r2SCAN meta-GGA predicts that AlBe2Ge2N5 (P-3m1, no. 164) has a volume of 9.2 Å³/atom.
r2SCAN meta-GGA predicts that FeO3V (Pna21, no. 33) has a volume of 10.5 Å³/atom.
r2SCAN meta-GGA gives Ga4HNb6 (Pm, no. 6) a magnetic moment of 0.00 μB/atom.
r2SCAN meta-GGA predicts that AlLu2N5W (P21/c, no. 14) (spin polarisation off) has a formation energy of -1.38 eV/atom.
optB86b-vdW predicts that Mn4CN (I-4m2) has a calculated band gap of 0.00 eV.
r2SCAN+rVV10 predicts that RhTe4Zr (Pmn21, no. 31) has a volume of 27.7 Å³/atom.
r2SCAN+rVV10 predicts that Ag5S4Ti (P-1, no. 2) (remark: the magnetic order is undecided) has a largest atomic moment of 0.32 μB, a magnetisation of 0.00 T, a size of the spin polarisation at Fermi level of 0.00 % and a lead of parallel spins over the best other order of -3 meV per magnetic atom.
r2SCAN+rVV10 gives SnSe7 (C2) a volume of 30.7 Å³/atom.
DFT (PBEsol) gives Y4Sc5Zr2Rh9B16 (P6/mmm) a formation energy of -0.85 eV/atom.
r2SCAN+rVV10 predicts that Cs4CuGaTe4 (I-4, no. 82) has a density of 3.79 g/cm³ and a cohesive energy of 2.91 eV/atom.
r2SCAN+U gives CuHgO2 (C2/m, no. 12) a density of 8.87 g/cm³ and an energy above competing phases of 30 meV/atom.
r2SCAN meta-GGA gives As2O4V (P42/mbc, no. 135) a formation energy of -1.60 eV/atom.
r2SCAN+rVV10 gives tellurium disulfide (TeS2) (P-3m1, no. 164) a calculated least direct gap of 0.54 eV.
r2SCAN meta-GGA gives NZn2 (R-3m, no. 166) a formation energy of 0.01 eV/atom.
PBEsol+U+V predicts that CuMnO5Y2 (Pmn21, no. 31) (element: Mn) has a mean U by linear response of 7.00 eV, a mean V to the ligands by linear response of 1.16 eV and a d share of the valence-band top by PBEsol+U+V of 76 %.
r2SCAN meta-GGA gives Lu2Ru10Sn5Ta2Ti (I4/mmm, no. 139) a shear modulus of 114 GPa and a Young's modulus of 289 GPa.